HSE06 predicts that VCd3 (Pm-3m) (on the lattice of NbCd3) has an average DOS within approximately ±0.2 eV of the Fermi level of 0.409 states/eV per atom, a spin polarisation in the vicinity of the Fermi level of -11.24 % and a highest spin moment of any atom of 2.404 μB.
r2SCAN predicts that FrLiHgS2 (I-4m2) has a ΔH_f of -1.03 eV atom⁻¹.
HSE06 gives Sr2Cu2O5 (Pbam) (+2.4% uniaxial strain along [100]) (remark: doubtful) a theoretical min. direct gap of 0.803 eV.
HSE06 gives ZnBeCu4Ge2Se6Te2 (Pm) a theoretical electronic band gap of 0.48 eV.
optB86b-vdW predicts that MoNb7 (P4/mmm) has an average DOS within approximately ±0.2 eV of the Fermi level of 1.303 states/eV per atom.
PBEsol predicts that CuNi3Co3 (Cm) has an average DOS within approximately ±0.2 eV of the Fermi level of 1.055 states/eV per atom, a spin polarisation in the vicinity of the Fermi level of -69.68 % and a highest spin moment of any atom of 1.688 μB.
r2SCAN predicts that AgNa4Cl5 (Immm) has a ΔH_f of -1.80 eV atom⁻¹.
r2SCAN predicts that Sn2Cu3Pd4 (C2/m) ((100) in-plane biaxial strain of -2%) has an average DOS within approximately ±0.2 eV of the Fermi level of 0.277 states/eV per atom, an E_strain of 9.032 meV atom⁻¹ and a mean biaxial stress (tension positive) of -4.750 GPa.